Compound	Space group	System	Theory	Remark	Result
WMoSe2Te2	P-6m2	-1.2% biaxial strain in the (0001) plane	r2SCAN+rVV10	-	hole mass (harmonic mean over directions) 0.650 m_e
orthorhombic ZnGeN2	-	(010) plane strained biaxially by +1.2%	GGA-PBE	-	hole mass (harmonic mean over directions) 0.437 m_e; energy relative to the unstrained cell 3.349 meV/atom; mean in-plane stress, positive in tension 3.901 GPa
CaLaScO4	I4mm	-	LDA	-	hole mass (harmonic mean over directions) 1.266 m_e
cubic CeO2	-	(111) in-plane biaxial strain of +2%, no out-of-plane cell relaxation	LDA	doubtful	hole mass (harmonic mean over directions) 1.413 m_e
Zr2GeSiO8	I-4	-1% biaxial strain in the (100) plane	GGA-PBE	-	hole mass (harmonic mean over directions) 1.465 m_e; energy relative to the unstrained cell 2.447 meV/atom; mean in-plane stress, positive in tension -3.509 GPa
MgZnHgTe3	Imm2	(001) plane strained biaxially by -2%	SCAN	-	hole mass (harmonic mean over directions) 0.200 m_e
bütschliite K2CaC2O6	-	(0001) in-plane biaxial strain of -1.5%, no out-of-plane cell relaxation	GGA-PBE	doubtful	hole mass (harmonic mean over directions) 2.250 m_e
InGaS2	-	2D sheet, same cell size and shape as InGaSe2	LDA	doubtful	hole mass (harmonic mean over directions) 2.148 m_e